PbZnTe₂, neutral tellurium-site vacancy (V_Te) (next to 3 Pb) in a sheet, 36-atom cell by PBEsol+D3 (remark: doubtful) => electron affinity 4.56 eV
hexagonal KLiS(11-20) [P6₃/mmc], 10.4 Å film by HSE06 => electron affinity 1.59 eV